When Zn4SeS3 [R3m] is calculated with derived from G0W0 from HSE06, the E_g(G0W0) − E_g(HSE06) is 0.65 eV.
We ran derived from G0W0 from HSE06 on Zn2TeSe [P-4m2] and found that its E_g(G0W0) − E_g(HSE06) is 0.49 eV.
When Y2Cl3 [C2/m] is calculated with derived from G0W0 from HSE06, the E_g(G0W0) − E_g(HSE06) is 0.44 eV.
We ran derived from G0W0 from HSE06 on Ba4BiInO8 [Cmmm] and found that its E_g(G0W0) − E_g(HSE06) is 0.65 eV.
We ran derived from G0W0 from HSE06 on Ba2As2Se5 [P2_1] and found that its E_g(G0W0) − E_g(HSE06) is 0.42 eV.
We ran derived from G0W0 from HSE06 on rock-salt BaO [Fm-3m] and found that its E_g(G0W0) − E_g(HSE06) is 0.98 eV.
When ZnSe2 [P-42_1m] is calculated with derived from G0W0 from HSE06, the E_g(G0W0) − E_g(HSE06) is 0.59 eV.
When MgZn3Te4 [I-42m] is calculated with derived from G0W0 from HSE06, the E_g(G0W0) − E_g(HSE06) is 0.54 eV.
When Ho2O2Se [I4/mmm] is calculated with derived from G0W0 from HSE06 (remark: 4f levels left out), the E_g(G0W0) − E_g(HSE06) is 0.84 eV.
When Y(NO3)3 [P2_1/c] is calculated with derived from G0W0 from HSE06, the E_g(G0W0) − E_g(HSE06) is 2.53 eV.
We ran derived from G0W0 from HSE06 on AuSiP [R3m] and found that its E_g(G0W0) − E_g(HSE06) is 0.18 eV.
When Cd4TeSeS2 [I-4] is calculated with derived from G0W0 from HSE06, the E_g(G0W0) − E_g(HSE06) is 0.42 eV.
When MgIn2SnN4 [I-42m] is calculated with derived from G0W0 from HSE06, the E_g(G0W0) − E_g(HSE06) is 0.36 eV.
When Sr2Sc2O5 [C2/m] is calculated with derived from G0W0 from HSE06, the E_g(G0W0) − E_g(HSE06) is 1.01 eV.
We ran derived from G0W0 from HSE06 on scheelite-type BaMoO4 [I4_1/a] and found that its E_g(G0W0) − E_g(HSE06) is 1.37 eV.
When alpha-B2O3 [P3_121] is calculated with derived from G0W0 from HSE06, the E_g(G0W0) − E_g(HSE06) is 2.32 eV.